DFT results

Formula, Space group, Method, Remark, Result
CuNa2Sb2, C2/m, r2SCAN+rVV10, -, average Bader volume of Na 9.9 Å³; average Bader volume of Cu 19.5 Å³; average Bader volume of Sb 40.5 Å³
scandium sesquiselenide (Sc2Se3), C2/c, r²SCAN, -, ∂E_g/∂p -60.8 meV/GPa; calculated derivative of the band gap with respect to ln V 3.28 eV; calculated logarithmic volume derivative of the minimum direct bandgap 2.70 eV; modulus of hydrostatic compression 53.9 GPa
Pt2Te2Se, R-3m, r2SCAN+rVV10, -, heat of formation -0.40 eV per atom
cubic perovskite BaRuO3, Pm-3m, r²SCAN, -, ruthenium site moment 1.23 μB; oxygen site moment 0.19 μB
PtLaI, P-3m1, r2SCAN+SOC, -, spin-splitting energy ΔE (VB) 0.00 meV; valence-band spin-splitting strength α_v 0.00 eV Å; conduction-electron spin splitting 0.00 meV; coefficient α of the linear-in-k spin splitting in the conduction band 0.00 eV Å
InZnRbBr4, P21/m, r2SCAN+rVV10, -, electron effective mass along [10−1] 0.43 m_0; b-axis electron effective mass 0.70 m_0; m_e* at 16° from [101] 1.6 m_0
PuPt3Rb2S6, Fmmm, r2SCAN+rVV10, -, V/N 24.3 Å³/atom
MgAgRbS2, Cmme, r2SCAN+rVV10, -, density-of-states mass of conduction electrons 0.80 m_0; 300 K effective density of conduction-band states N_C 1.8e+19 cm⁻³; spacing of the two lowest CBs 0.26 eV; valence-band hole effective mass 0.73 m_0; hole density-of-states effective mass 1.2 m_0; N_v at 300 K 3.3e+19 cm⁻³
CaFeB14, Imma, r²SCAN, -, V/N 8.0 Å³/atom
BaSn2Ge2, I4/mmm, r²SCAN, elastically unstable, elastic stiffness constant C11 56.4 GPa; elastic stiffness constant C12 40.9 GPa; elastic stiffness constant C13 37.7 GPa; elastic stiffness constant C33 60.0 GPa; elastic stiffness constant C44 -5.3 GPa; elastic stiffness constant C66 1.7 GPa
PtNi4Sc5, P4/mmm, r²SCAN, -, reflectivity (450 nm) 34 %; reflectivity (550 nm) 34 %; reflectivity (633 nm) 43 %; reflectivity (650 nm) 46 %
Cd2AgTeO6, P1, r²SCAN, -, V/N 13.1 Å³/atom
C16H12Cl2O2S, P-1, r2SCAN+rVV10, -, effective mass of electrons 11.00 m_0
Ga4Co5W, P4/mmm, r²SCAN, -, heat of formation -0.13 eV per atom
RhTlNa2Cl6, R3, r2SCAN+rVV10, -, formation energy relative to the convex hull 67 meV per atom; cohesive energy E_c 3.26 eV per atom; density 3.75 g/cm3; SOC-corrected formation energy -1.409 eV per atom
Ni6ZnAl8, R-3, r²SCAN, -, real part of the dielectric function at 633 nm 1.3; ε″(633 nm) 14